| crystal | symmetry | functional | remark | mixing enthalpy with respect to P2/m Na2AcYS4 and P2/m Na2AcYTe4 [meV atom⁻¹] |
|---|---|---|---|---|
| Na2AcYTe3S | Pm | rVV10 | doubtful: it includes the strain energy of another functional's geometry | 37.52 |